First-principles data

Formula & System & Functional & Remark & Activation energy from the adsorbed state [eV] & Transition-state level, with the zero of energy at the separated reactants [eV] \\
\hline
amorphous HfO2 with 6.7 OH per nm² & reaction C3H7O* + H2O → iPrOH + OH* at a full inhibitor layer of isopropanol (bound by iPrOH + OH* → C3H7O* + H2O; 5.0 per nm²), 1.19 nm² cell & rev-vdW-DF2//r²SCAN+rVV10 & r2SCAN+rVV10 missed its lab check on layers' densities and losses; an unconfirmed saddle; one patch of a glass that a learned potential made; the top comes before the co-reactant splits & 0.85 & 0.10 \\